{"formula": "UN2", "sg": "Fm-3m", "case": "As substituting for N, 1 in 32", "xc": "optB88-vdW", "substitution energy [eV]": 4.78}
{"formula": "CrMg3N4", "sg": "#31", "case": "C replacing N (site 2 of 3), 1 in 16", "xc": "r2SCAN+rVV10", "remark": "doubtful: it includes the strain energy of another functional's geometry", "substitution energy [eV]": 4.13}
{"formula": "CaGeP2O8", "sg": "#15", "case": "Si replacing Ge, 1 in 4", "xc": "DFT (r2SCAN)", "substitution energy [eV]": -3.12}
{"formula": "rock-salt HfC", "sg": "#225", "case": "Na replacing Hf, 1 in 16", "xc": "vdW-DF3-opt1", "substitution energy [eV]": 7.19}
{"formula": "CaRbH2F", "sg": "#123", "case": "Mg replacing Ca, 1 in 6", "xc": "hybrid DFT (HSE06)", "remark": "doubtful: it includes the strain energy of another functional's geometry", "substitution energy [eV]": 1.07}
{"formula": "Zr2AgS4", "sg": "I41/amd", "case": "Sc substituting for Zr, 1 in 8", "xc": "hybrid DFT (HSE06)", "substitution energy [eV]": -1.11}
{"formula": "Cd2GeAs4", "sg": "#62", "case": "Ta replacing Cd, 1 in 8", "xc": "PET-OMAD-S (machine-learned potential)", "substitution energy [eV]": 1.31}
{"formula": "MoW3TaN5", "sg": "#156", "case": "Cl replacing N (site 1 of 5), 1 in 20", "xc": "DFT (r2SCAN)", "substitution energy [eV]": 5.29}
{"formula": "θ-MnN", "case": "Sb replacing Mn, 1 in 16", "xc": "DFT (LDA)", "remark": "doubtful: it includes the strain energy of another functional's geometry", "substitution energy [eV]": 4.19}
{"formula": "ZrGe2N4", "sg": "R3m", "case": "Sn substituting for Ge (3-fold site), 1 in 8", "xc": "PET-OMat-S (machine-learned potential)", "substitution energy [eV]": 0.25}
{"formula": "pyrite-type GeN2", "case": "O replacing N, 1 in 16", "xc": "mBEEF", "remark": "doubtful: it includes the strain energy of another functional's geometry", "substitution energy [eV]": -0.99}
{"formula": "lithium niobite (NbLiO2)", "case": "Au replacing Li, 1 in 8", "xc": "hybrid DFT (HSE06)", "substitution energy [eV]": 7.12}
{"formula": "Sn3Mg", "sg": "#139", "case": "Bi replacing Sn (site 2 of 2), 1 in 24", "xc": "DFT (LDA)", "remark": "doubtful: it includes the strain energy of another functional's geometry", "substitution energy [eV]": 0.05}
{"formula": "HfCu4Al", "sg": "F-43m", "case": "Ag substituting for Cu, 1 in 16", "xc": "DFT (r2SCAN)", "substitution energy [eV]": 0.86}
{"formula": "Mo3W2Ta", "sg": "#123", "case": "vanadium replacing Ta, 1 in 4", "xc": "hybrid DFT (HSE06)", "substitution energy [eV]": 0.33}
{"formula": "low-temperature orthorhombic CuLa2O4", "case": "Cd replacing La, 1 in 8", "xc": "DFT (r2SCAN)", "substitution energy [eV]": 6.56}
{"formula": "TiAl3-type InPd3", "case": "Ti replacing Pd (site 2 of 2), 1 in 24", "xc": "r2SCAN+SOC", "remark": "doubtful: it includes the strain energy of another functional's geometry", "substitution energy [eV]": -0.49}
{"formula": "Sc4NS", "sg": "C2/m", "case": "Cl substituting for N, 1 in 6", "xc": "hybrid DFT (HSE06)", "substitution energy [eV]": 1.92}
{"formula": "ZnAg2I4", "sg": "#31", "case": "Hg replacing Zn, 1 in 4", "xc": "DFT (r2SCAN)", "substitution energy [eV]": 1.04}
{"formula": "Co3Mn2Ge", "sg": "#164", "case": "Sb replacing Ge, 1 in 6", "xc": "hybrid DFT (HSE06)", "remark": "doubtful: it includes the strain energy of another functional's geometry", "substitution energy [eV]": -0.17}
{"formula": "H-phase AlTi2C", "case": "Cr replacing Ti, 1 in 16", "xc": "r2SCAN+rVV10", "substitution energy [eV]": 1.57}
{"formula": "SnPbS2", "sg": "#160", "case": "Ge replacing Sn, 1 in 7", "xc": "DFT (r2SCAN)", "remark": "doubtful: it includes the strain energy of another functional's geometry", "substitution energy [eV]": 0.51}
{"formula": "Ga2Cu2SeTe3", "sg": "#5", "case": "Zn replacing Ga, 1 in 8", "xc": "PBEsol+D3(BJ)", "remark": "doubtful: it includes the strain energy of another functional's geometry", "substitution energy [eV]": 0.43}
{"formula": "In2La5As", "sg": "#140", "case": "Sb replacing As, 1 in 4", "xc": "hybrid DFT (HSE06)", "substitution energy [eV]": -0.13}
{"formula": "Al8Mo3", "sg": "#12", "case": "Ag replacing Al (site 4 of 4), 1 in 24", "xc": "r2SCAN+SOC", "substitution energy [eV]": 2.13}
{"formula": "Cd2YSbO6", "sg": "#146", "case": "P replacing Sb, 1 in 4", "xc": "DFT (PBEsol)", "substitution energy [eV]": -0.77}
{"formula": "MnNb2Ta2", "sg": "#139", "case": "Ti replacing Ta, 1 in 10", "xc": "r2SCAN+SOC", "remark": "doubtful: it includes the strain energy of another functional's geometry", "substitution energy [eV]": 0.11}
{"formula": "AgRbO2", "sg": "#47", "case": "F replacing O, 1 in 16", "xc": "hybrid DFT (HSE06)", "substitution energy [eV]": -1.74}
{"formula": "Ag2ScNaCl6", "sg": "#146", "case": "Au replacing Ag (site 2 of 2), 1 in 8", "xc": "DFT (r2SCAN)", "substitution energy [eV]": 1.31}
{"formula": "Ga3In4As7", "sg": "#8", "case": "Al replacing In (site 3 of 4), 1 in 12", "xc": "DFT (LDA)", "remark": "doubtful: it includes the strain energy of another functional's geometry", "substitution energy [eV]": -0.54}
{"formula": "Ba2GeTe2F2", "sg": "#115", "case": "S replacing Te, 1 in 8", "xc": "DFT (r2SCAN)", "substitution energy [eV]": -0.35}
{"formula": "AuCu3", "sg": "Pmmm", "case": "Pd substituting for Au, 1 in 8", "xc": "r2SCAN+SOC", "remark": "doubtful: it includes the strain energy of another functional's geometry", "substitution energy [eV]": -0.34}